Simulation summary

compound & symmetry & system & theory & remark & result \\
\hline
TiN & Fm-3m & vacancy-mediated migration of Ir, Ti sublattice, paired with V_Ti, rich limits at the elemental references or the onset of spontaneous vacancy formation, other compounds not considered & PBEsol on r²SCAN geometries & the same calculation in r2SCAN missed its lab check; diffusion in real samples may be far faster & Q with thermal equilibrium vacancies (Ti-rich limit) 6.00 eV; Q with thermal equilibrium vacancies (N-rich limit) 3.46 eV \\
ScAl & Pm-3m & vacancy-mediated migration of Pd, Al sublattice, paired with V_Al, rich limits at the elemental references or the onset of spontaneous vacancy formation, other compounds not considered & optB86b-vdW on r²SCAN geometries & the same calculation in r2SCAN missed its lab check; the whole cell distorts, so it may depend on the cell's size; an upper bound; diffusion in real samples may be far faster & Q with thermal equilibrium vacancies (Sc-rich limit) 2.83 eV; Q with thermal equilibrium vacancies (Al-rich limit) 3.78 eV \\
Ru$_{2}$Al$_{3}$ & I4/mmm & vacancy-mediated migration of La, Ru sublattice, paired with V_Ru, rich limits at the elemental references or the onset of spontaneous vacancy formation, other compounds not considered & RPBE on r²SCAN geometries & the same calculation in r2SCAN missed its lab check; diffusion in real samples may be far faster & Q with thermal equilibrium vacancies (Ru-rich limit) 4.47 eV; Q with thermal equilibrium vacancies (Al-rich limit) 2.79 eV \\